First-principles data

CdSe (P63/m) / r2SCAN+rVV10 shifted to the HSE06 gap / refractive index at long wavelengths 2.26 / electronic permittivity 5.12 / refractive index at 589 nm 2.58 / birefringence at long wavelengths 0.047 / birefringence at 589 nm 0.021 / onset of direct absorption at 1 per μm 1.88 eV [observed: CdSe (P63mc): size of the birefringence 0.0195 (single crystal, at 2600 nm); CdSe (phase not stated): refractive index 2.55 (below the gap), electronic permittivity 6.2 (optical frequency)]
Ca₂MgBr₆ (C2/m, No. 12) / r2SCAN+rVV10 shifted to the HSE06 gap / refractive index at long wavelengths 1.80 / electronic permittivity 3.23 / refractive index at 589 nm 1.83 / birefringence at long wavelengths 0.034 / birefringence at 589 nm 0.037 / Abbe number 35
H2Si2O3 (R-3) / r2SCAN+rVV10 shifted to the HSE06 gap / refractive index at long wavelengths 1.54 / electronic permittivity 2.36 / refractive index at 589 nm 1.55 / birefringence at long wavelengths 0.001 / birefringence at 589 nm 0.001 / Abbe number 71
AgPd₂F₆ (P4₂/mnm, No. 136) / r2SCAN shifted to the HSE06 gap / refractive index at long wavelengths 2.82 / electronic permittivity 7.95 / refractive index at 589 nm 2.62 / birefringence at long wavelengths 0.286 / birefringence at 589 nm 0.363 / onset of direct absorption at 1 per μm 1.28 eV
Rb4TeS (P4/mmm) / r2SCAN+rVV10 shifted to the HSE06 gap / refractive index at long wavelengths 1.83 / electronic permittivity 3.36 / refractive index at 589 nm 1.94 / birefringence at long wavelengths 0.012 / birefringence at 589 nm 0.016 / onset of direct absorption at 1 per μm 3.05 eV
SrCa2F7 (Cm) / r2SCAN shifted to the HSE06 gap / refractive index at long wavelengths 1.64 / electronic permittivity 2.68 / refractive index at 589 nm 1.74 / birefringence at long wavelengths 0.443 / birefringence at 589 nm 0.652 / onset of direct absorption at 1 per μm 2.89 eV
Ag₃NiF₆ (P2₁/c, No. 14) / r2SCAN+U shifted to the HSE06 gap / refractive index at long wavelengths 2.11 / electronic permittivity 4.46 / refractive index at 589 nm 2.00 / birefringence at long wavelengths 0.452 / birefringence at 589 nm 0.852 / onset of direct absorption at 1 per μm 1.69 eV
TlBeCrS₃ (Cmcm, No. 63) / r2SCAN shifted to the HSE06 gap / refractive index at long wavelengths 2.76 / electronic permittivity 7.61 / refractive index at 589 nm 3.20 / birefringence at long wavelengths 0.089 / birefringence at 589 nm 0.222 / onset of direct absorption at 1 per μm 2.18 eV
Li₂Mg₃Si₂ (R3m, No. 160) / r2SCAN shifted to the HSE06 gap / refractive index at long wavelengths 3.73 / electronic permittivity 13.9 / refractive index at 589 nm 4.74 / birefringence at long wavelengths 0.059 / birefringence at 589 nm 0.073 / onset of direct absorption at 1 per μm 1.38 eV
HgZnSeS (R3m, No. 160) / r2SCAN+rVV10 shifted to the HSE06 gap / refractive index at long wavelengths 2.68 / electronic permittivity 7.17 / refractive index at 589 nm 2.82 / birefringence at long wavelengths 0.075 / birefringence at 589 nm 0.155 / onset of direct absorption at 1 per μm 1.27 eV
NaCeON (R-3m) / r2SCAN shifted to the HSE06 gap / refractive index at long wavelengths 2.53 / electronic permittivity 6.41 / refractive index at 589 nm 2.93 / birefringence at long wavelengths 0.194 / birefringence at 589 nm 0.244 / onset of direct absorption at 1 per μm 2.34 eV
MoO(P₂O₇) (Pnma, No. 62) / r2SCAN shifted to the HSE06 gap / refractive index at long wavelengths 1.99 / electronic permittivity 3.96 / refractive index at 589 nm 2.17 / birefringence at long wavelengths 0.160 / birefringence at 589 nm 0.425 / onset of direct absorption at 1 per μm 2.26 eV